PBEsol ΔSCF on r2SCAN+rVV10 geometries predicts that a surface Zn atom (bonded to 4 O; 1.3 Å below the adsorbate-free surface's top heavy atom) beside adsorbed atomic O on hydroxylated (0001) slab of wurtzite ZnO (bridging OH: 5.6 nm⁻²) (0.92 nm⁻² coverage) (remark: the slab has an unscreened polarization field; the slab's own field lowers the top's lines by roughly 0.2 eV against the substrate's; its calibration, in a metal, may not carry over; a bond of the surface opens) has a core-level Zn 2p3/2 binding energy (from the vacuum level of the adsorbate-free surface, calibrated to one measured line) of 1024.71 eV.